Calculations on tetragonal VMo2 in #139 with OFR2 yield a volume of 14.6 Å³/atom.
Calculations on orthorhombic KNbS3 in #38 (under uniaxial strain of -1.2% in the [001] direction) with PBEsol yield a volume of 22.8 Å³/atom.
With PBEsol, we obtain for trigonal Ga3Al2SbN3As3 in #157 a volume of 16.9 Å³/atom.
Calculations on monoclinic HfTaW2Si4C8 in #8 with r²SCAN yield a volume of 12.1 Å³/atom.
With MACE-MPA-0 (machine-learned potential), we obtain for rhombohedral K2TaNbO6 in #160 a volume of 13.4 Å³/atom.
With MACE-MPA-0 (machine-learned potential), we obtain for CoPd2PtTe6 in R-3 a volume of 23.7 Å³/atom.
With SevenNet-l3i5+D3(BJ) (machine-learned potential), we obtain for Bi2TaVO8 in P2/c a volume of 15.2 Å³/atom.
With MACE-MPA-0+D3(BJ) (machine-learned potential), we obtain for monoclinic AsOF in #9 (at p = 4 GPa) a volume of 14.6 Å³/atom.